Task: estimate the DFT-r2SCAN result for Mn$_{4}$GaB$_{4}$ (space group Immm).
Answer: largest atomic moment 2.73 μB, magnetisation 1.40 T, size of the spin polarisation at Fermi level 15 % and lead of parallel spins over the best other order 5 meV per magnetic atom

Q: What does DFT-r2SCAN give for Ba$_{3}$LaZr$_{4}$Sb$_{4}$ (space group P4/nmm) (remark: the magnetic order is undecided)?
A: The largest atomic moment is 0.18 μB, the magnetisation is 0.02 T, the size of the spin polarisation at Fermi level is 1 % and the lead of parallel spins over the best other order is 0.0 meV per magnetic atom.

Task: estimate the DFT-r2SCAN result for BaMn$_{3}$Co$_{8}$Ge$_{3}$As$_{2}$ (space group P4/mmm) (remark: the magnetic order is undecided).
Answer: largest atomic moment 3.19 μB, magnetisation 0.00 T, size of the spin polarisation at Fermi level 0.00 % and lead of parallel spins over the best other order -4 meV per magnetic atom

Q: What does r²SCAN+rVV10 give for ScZr$_{5}$ZnSb (space group C2) (remark: the magnetic order is undecided)?
A: The largest atomic moment is 0.24 μB, the magnetisation is 0.08 T, the size of the spin polarisation at Fermi level is 16 % and the lead of parallel spins over the best other order is 1 meV per magnetic atom.

Task: estimate the DFT-r2SCAN result for Fe$_{5}$Sb$_{4}$ (space group I4/m).
Answer: largest atomic moment 2.66 μB, magnetisation 0.83 T, size of the spin polarisation at Fermi level 24 % and lead of parallel spins over the best other order 7 meV per magnetic atom

Task: estimate the DFT-r2SCAN result for disodium ditungstate (space group Pmma) (remark: the magnetic order is undecided).
Answer: largest atomic moment 0.76 μB, magnetisation 0.07 T and size of the spin polarisation at Fermi level 26 %

Q: What does DFT-r2SCAN give for Mg$_{2}$RhV$_{3}$O$_{8}$ (space group R$\bar{3}$m)?
A: The largest atomic moment is 1.52 μB, the magnetisation is 0.47 T and the lead of parallel spins over the best other order is 1 meV per magnetic atom.

Task: estimate the r²SCAN+U result for Mn3(AsO4)2 (space group P21/c).
Answer: largest atomic moment 4.28 μB, magnetisation 0.00 T and lead of parallel spins over the best other order -15 meV per magnetic atom

Task: estimate the r²SCAN+U result for BaSrCoUO$_{6}$ (space group P2$_{1}$).
Answer: largest atomic moment 2.60 μB, magnetisation 0.00 T and lead of parallel spins over the best other order -1 meV per magnetic atom

Q: What does DFT-r2SCAN give for MnFeNi$_{4}$Rh$_{2}$ (space group P4/mmm)?
A: The largest atomic moment is 3.56 μB, the magnetisation is 1.33 T, the size of the spin polarisation at Fermi level is 26 % and the lead of parallel spins over the best other order is 26 meV per magnetic atom.

Q: What does DFT-r2SCAN give for Gd$_{3}$YO$_{6}$ (space group R$\bar{3}$)?
A: The largest atomic moment is 6.84 μB, the magnetisation is 0.00 T and the lead of parallel spins over the best other order is -4 meV per magnetic atom.

Task: estimate the DFT-r2SCAN result for Cu$_{8}$Cd$_{3}$AlSn$_{3}$MoSe$_{12}$S$_{4}$ (space group Pm).
Answer: largest atomic moment 1.75 μB and magnetisation 0.05 T

Q: What does r²SCAN+U give for FeTi$_{5}$Sn$_{2}$O$_{16}$ (space group C2/m)?
A: The largest atomic moment is 3.37 μB, the magnetisation is 0.00 T and the lead of parallel spins over the best other order is -2.6 meV per magnetic atom.

Q: What does DFT-r2SCAN give for CoRu$_{2}$Pt$_{2}$Al$_{4}$ (space group I4/mmm)?
A: The largest atomic moment is 0.78 μB, the magnetisation is 0.00 T, the size of the spin polarisation at Fermi level is 0.00 % and the lead of parallel spins over the best other order is -13 meV per magnetic atom.

Task: estimate the r²SCAN+U result for Ge$_{2}$MoO$_{6}$ (space group P4$_{2}$/mnm).
Answer: largest atomic moment 1.11 μB, magnetisation 0.00 T and lead of parallel spins over the best other order -8 meV per magnetic atom

Q: What does r²SCAN+U give for BeNiP$_{2}$O$_{7}$ (space group C2)?
A: The largest atomic moment is 1.71 μB, the magnetisation is 0.00 T and the lead of parallel spins over the best other order is -1 meV per magnetic atom.

Q: What does DFT-r2SCAN give for Nb2FeNiSi2 (space group Pmc21)?
A: The largest atomic moment is 1.90 μB, the magnetisation is 0.00 T, the size of the spin polarisation at Fermi level is 0.00 % and the lead of parallel spins over the best other order is -99 meV per magnetic atom.

Task: estimate the DFT-r2SCAN result for ScHf2TaC4 (space group R-3m) (remark: the magnetic order is undecided).
Answer: largest atomic moment 0.17 μB, magnetisation 0.02 T, size of the spin polarisation at Fermi level 33 % and lead of parallel spins over the best other order 0.0 meV per magnetic atom

Task: estimate the DFT-r2SCAN result for BiMn$_{3}$(IO$_{3}$)(SeO$_{3}$)$_{7}$ (space group P1).
Answer: largest atomic moment 2.48 μB, magnetisation 0.00 T and lead of parallel spins over the best other order -2 meV per magnetic atom

Task: estimate the r²SCANh result for LiCoMnO$_{4}$ (space group P4$_{1}$22) (remark: the magnetic order is undecided).
Answer: largest atomic moment 2.59 μB, magnetisation 0.55 T and lead of parallel spins over the best other order 1 meV per magnetic atom

Task: estimate the DFT-r2SCAN result for rhodium monogermanide (space group Pm$\bar{3}$m).
Answer: largest atomic moment 0.35 μB, magnetisation 0.16 T, size of the spin polarisation at Fermi level 47 % and lead of parallel spins over the best other order 5.2 meV per magnetic atom

Q: What does DFT-r2SCAN give for Sr3Ir2O9 (space group R-3c)?
A: The largest atomic moment is 0.93 μB, the magnetisation is 0.00 T and the lead of parallel spins over the best other order is -92 meV per magnetic atom.

Task: estimate the DFT-r2SCAN result for Mg$_{6}$VMn$_{3}$Fe$_{5}$H$_{30}$ (space group P1).
Answer: largest atomic moment 3.87 μB and lead of parallel spins over the best other order -79 meV per magnetic atom

Task: estimate the DFT-r2SCAN result for Sr$_{2}$Ru$_{2}$O$_{9}$ (space group P$\bar{1}$) (remark: the magnetic order is undecided).
Answer: largest atomic moment 0.80 μB, magnetisation 0.03 T, size of the spin polarisation at Fermi level 5 % and lead of parallel spins over the best other order -10 meV per magnetic atom

Task: estimate the DFT-r2SCAN result for GdMoN3 (space group C2/c).
Answer: largest atomic moment 6.89 μB, magnetisation 0.00 T and lead of parallel spins over the best other order -3 meV per magnetic atom

Task: estimate the DFT-r2SCAN result for LaNiO$_{3}$ (space group P2$_{1}$/m).
Answer: largest atomic moment 0.88 μB, magnetisation 0.00 T and lead of parallel spins over the best other order -6 meV per magnetic atom

Q: What does DFT-r2SCAN give for CaZnMn$_{2}$N$_{4}$ (space group R3m)?
A: The largest atomic moment is 2.71 μB, the magnetisation is 0.00 T and the lead of parallel spins over the best other order is -3 meV per magnetic atom.

Task: estimate the DFT-r2SCAN result for Ti$_{2}$TcFe (space group Fm$\bar{3}$m).
Answer: largest atomic moment 1.39 μB, magnetisation 0.10 T, size of the spin polarisation at Fermi level 40 % and lead of parallel spins over the best other order 54 meV per magnetic atom

Q: What does DFT-r2SCAN give for Gd$_{5}$Bi$_{3}$O$_{12}$ (space group Im$\bar{3}$m) (remark: the magnetic order is undecided)?
A: The largest atomic moment is 6.90 μB, the magnetisation is 0.25 T and the lead of parallel spins over the best other order is -1.6 meV per magnetic atom.

Task: estimate the DFT-r2SCAN result for B4Co4Nd (space group P4_2/n) (remark: 4f moments left out; the magnetic order is undecided).
Answer: largest atomic moment 0.57 μB, magnetisation 0.00 T, size of the spin polarisation at Fermi level 0.00 % and lead of parallel spins over the best other order -3 meV per magnetic atom

Q: What does r²SCAN+rVV10 give for CaPbBi$_{2}$Mn$_{4}$Al$_{2}$O$_{16}$ (space group Pm)?
A: The largest atomic moment is 2.45 μB, the magnetisation is 0.00 T and the lead of parallel spins over the best other order is -5 meV per magnetic atom.

Task: estimate the DFT-r2SCAN result for PdTa$_{4}$S$_{8}$ (space group P6$_{3}$/mmc).
Answer: largest atomic moment 0.45 μB, magnetisation 0.06 T, size of the spin polarisation at Fermi level 2 % and lead of parallel spins over the best other order 8 meV per magnetic atom